Computed values

nickel chromium oxide NiCr2O6 (space group No. 136); r2SCAN; mass per unit volume 5.21 g/cc; ΔE vs. competing phases 114 meV atom⁻¹; cohesive energy Ec 4.90 eV per atom; D(EF) 0.37 per eV per atom
sodium copper manganese oxide NaCuMnO4 (space group No. 6); r2SCAN+U; mass per unit volume 4.28 g/cc
niobium oxytrifluoride (space group No. 44); r2SCAN+D4; mass per unit volume 4.21 g/cc; ΔE vs. competing phases 71 meV atom⁻¹
thorium manganese silicide ThMn2Si2 (space group No. 139); r2SCAN; mass per unit volume 7.49 g/cc; cohesive energy Ec 4.98 eV per atom; D(EF) 0.36 per eV per atom
ruthenium vanadium fluoride RuVF6 (space group No. 2); r2SCAN+U; mass per unit volume 4.47 g/cc
Fe6OF11 (space group Amm2); r2SCAN+U; mass per unit volume 4.31 g/cc; ΔE vs. competing phases 16 meV atom⁻¹
NaKSO4 (space group No. 82); r2SCAN; mass per unit volume 2.36 g/cc; cohesive energy Ec 4.27 eV per atom
rubidium lead oxide Rb2PbO3 (space group No. 36); PBE; mass per unit volume 5.50 g/cc; ΔE vs. competing phases -48 meV atom⁻¹; cohesive energy Ec 3.50 eV per atom; vs lab value: Rb2PbO3 (Pnma): density 5.69 g/cm³ (directly measured, not X-ray density)